PBEsol predicts that a nanosheet of magnesium iodide (+1.6% uniaxial strain in its plane, at right angles to a shortest lattice vector) (remark: doubtful; without LO-TO splitting) has an ω$_{max}$(Γ) of 287 1/cm.
PBE predicts that Ca2ZrTiO6 (space group Pmm2) (remark: without LO-TO splitting) has an ω$_{max}$(Γ) of 743 1/cm.
Stillinger-Weber (force field) gives Zn$_3$SSe$_2$ (space group I$\bar{4}$m2, tetragonal) (remark: without LO-TO splitting) an ω$_{max}$(Γ) of 436 1/cm.
r²SCAN+rVV10 gives Sc$_2$Ge$_2$Te$_5$ (space group P$\bar{3}$m1, trigonal) (remark: without LO-TO splitting) an ω$_{max}$(Γ) of 246 1/cm.